Simulation summary

* wurtzite GaN (P63mc), B on Ga's site next to Ca on Ga's site, charge -1, Cs symmetry, atom: the defect's B, with 3 N as neighbours: r2SCAN meta-GGA (remark: the structure may be metastable in r2SCAN) largest wavenumber from the one-atom partial Hessian (rest of the lattice frozen) 914 cm-1, ν̃_E (intermediate-stiffness axis, all other atoms fixed) 770 cm-1, Einstein-oscillator wavenumber ν̃_E for one atom vibrating along its axis of smallest force constant in an otherwise rigid lattice 525 cm-1
* zinc-blende InP (F-43m), Be on In's site next to P on In's site, charge -1, Cs symmetry, atom: the defect's Be, with 4 P as neighbours: r2SCAN meta-GGA (remark: further local modes may be missing; the cell may be too small) largest wavenumber from the one-atom partial Hessian (rest of the lattice frozen) 437 cm-1, ν̃_E (intermediate-stiffness axis, all other atoms fixed) 425 cm-1, Einstein-oscillator wavenumber ν̃_E for one atom vibrating along its axis of smallest force constant in an otherwise rigid lattice 422 cm-1
* hexagonal BN, C–vacancy complex (C_B–V_B), at the measured lattice, charge -2, C1 symmetry, atom: the defect's C, with 3 N as neighbours: r2SCAN meta-GGA largest wavenumber from the one-atom partial Hessian (rest of the lattice frozen) 1309 cm-1, ν̃_E (intermediate-stiffness axis, all other atoms fixed) 1020 cm-1, Einstein-oscillator wavenumber ν̃_E for one atom vibrating along its axis of smallest force constant in an otherwise rigid lattice 686 cm-1
* 4H-SiC, P–Sc complex (P_C–Sc_Si), 4H polytype, charge 0, C3v symmetry, atom: the defect's P, with 3 Si and 1 Sc as neighbours: HSE06 at r²SCAN's lattice largest wavenumber from the one-atom partial Hessian (rest of the lattice frozen) 463 cm-1